Formula; System; Theory; Remark; Result
bilayer of GaSe-type GaInS2 (S-Ga-In-S from the bottom) on SnSe2 in AbC CaaC stacking; sites lettered from the bottom, anions in capitals, strained to a common lattice; r2SCAN+rVV10; not checked against measurements; "energy relative to AbC AbbA stacking 75.14 meV per unit cell; interlayer separation measured between the facing planes of atoms 3.845 angstrom; electrostatic potential difference (vacuum above minus vacuum below) -302.5 mV"
parallel bilayer of GaSe-type InS on SnSe2 in AbC CaaC stacking; sites lettered from the bottom, anions in capitals, strained to a common lattice; r2SCAN+rVV10; not checked against measurements; "energy relative to AbC AbbA stacking 79.93 meV per unit cell; interlayer separation measured between the facing planes of atoms 3.824 angstrom; electrostatic potential difference (vacuum above minus vacuum below) 7.4 mV"
bilayer of GaSe-type Ga2SeTe (Se-Ga-Ga-Te from the bottom) on SnSe2 midway between AbC AbbA and AbC BccB stacking; sites lettered from the bottom, anions in capitals, strained to a common lattice; optB86b-vdW; "not checked against measurements; rough, as the gap is nearly or fully closed; sensitive to the choice of valence shells"; "energy relative to AbC AbbA stacking 25.63 meV per unit cell; interlayer separation measured between the facing planes of atoms 3.191 angstrom"
a parallel bilayer of GaSe-type AlSe on ZrS2 in AbC BccB stacking; sites lettered from the bottom, anions in capitals, strained to a common lattice; optB86b-vdW; "not checked against measurements; sensitive to the choice of valence shells"; "energy relative to AbC AbbA stacking 15.90 meV per unit cell; interlayer separation measured between the facing planes of atoms 3.168 angstrom"